Simulation summary

At the HSE06 hybrid DFT level, a hafnium–oxygen divacancy in baddeleyite-type HfO<sub>2</sub> (on the O site with 3 Hf neighbours at a mean 2.08 Å, net spin 0 μB at charge -2 and 1 μB at charge -3, in a metastable form at charge -3) (remark: such energies were too low in their lab check) shows a vertical photoionization energy for electron emission from charge state -3 of 1.92 eV.

At the HSE06 hybrid DFT level, a Ge dopant on an Al site in alpha-Al<sub>2</sub>O<sub>3</sub> (net spin 0 μB at charge -1 and 1 μB at charge -2) (remark: one charge is never the lowest (negative U); such energies were too low in their lab check) shows a vertical photoionization energy for electron emission from charge state -2 of 2.12 eV and a vertical emission energy for radiative capture of a hole by the defect in charge state -2 of 6.00 eV.